First-principles data

1. Si(100)-(2×1), with one H on each dimer atom, reaction Si-H* + SiMe3(NHSiMe3) → Si-SiMe3* + SiMe3(NH2) (ligand exchange on a hydrogen-ended surface), 1.18 nm² cell: HSE06-D3(BJ)//r²SCAN+rVV10 with a ωB97M-V cluster correction (remark: not checked against measurements) energy barrier relative to the adsorbed reactants 1.69 eV, TS energy relative to isolated reactants 1.11 eV, reverse barrier height measured from the adsorbed product state 1.28 eV, overall E_a (max. rise from any state to a later state, incl. desorption) 1.69 eV
2. InGaZnO₄ quenched into the amorphous state at 3 K ps⁻¹, In atom (bonded to 5 O at 2.07 to 2.35 Å), defect-free, quenched sample 5: LAK on r²SCAN geometries (remark: such values missed their lab check, which had only other elements; a learned potential made the glass) C_Q(¹¹⁵In) 183 MHz
3. dissociative electron attachment to gas-phase SnFI yielding I⁻ and SnF: PBE0-D3(BJ)//ωB97X-D3(BJ) (remark: not checked against measurements) thermochemical onset at 0 K -0.13 eV
4. O vacancy in amorphous In–Ga–Zn–O with a cation ratio In:Ga:Zn of 5:1:3, 168-atom sample no. 3: HSE (remark: a learned potential made the glass; not checked against measurements) long-range diffusion barrier relative to the most stable site, q = +2 1.62 eV